Calculated properties

1. SrZn2Ga2 in I4/mmm: r2SCAN mean interband ε2 from 800 to 2500 nm 17
2. CuAgAuGa in F4̄3m: r2SCAN mean interband ε2 from 800 to 2500 nm 20
3. Ta₄Rh₃Pd₉ in P6̄m2: r2SCAN mean interband ε2 from 800 to 2500 nm 25
4. Hf₂Hg in I4/mmm: r2SCAN mean interband ε2 from 800 to 2500 nm 14
5. Y5Si2B8 in P4/mbm: r2SCAN mean interband ε2 from 800 to 2500 nm 25
6. TlBa3I2 in Immm: r²SCAN+rVV10 mean interband ε2 from 800 to 2500 nm 9.6
7. Y2AlSn in Amm2: r2SCAN mean interband ε2 from 800 to 2500 nm 19
8. Ba₄Au in Pm3̄m: r2SCAN mean interband ε2 from 800 to 2500 nm 26
9. Mg₄NbPd₅ in P4/mmm: r2SCAN mean interband ε2 from 800 to 2500 nm 41
10. Sc₂AlB₆ in Pbam: r2SCAN mean interband ε2 from 800 to 2500 nm 31
11. CsLuAgTe₃ in Cmcm: r²SCAN+rVV10 mean interband ε2 from 800 to 2500 nm 6.5
12. Y₂Rh₂Ir₃B₄ in Fmmm: r2SCAN mean interband ε2 from 800 to 2500 nm 21
13. Y₃C₂ in R3̄c: r2SCAN mean interband ε2 from 800 to 2500 nm 11
14. Sc6P5Cl in C2/m: r2SCAN mean interband ε2 from 800 to 2500 nm 3.4
15. Cu6TiTaS8 in P-4m2: r2SCAN mean interband ε2 from 800 to 2500 nm 0.86
16. Y₃NiRh₂In₃ in P6̄2m: r2SCAN mean interband ε2 from 800 to 2500 nm 39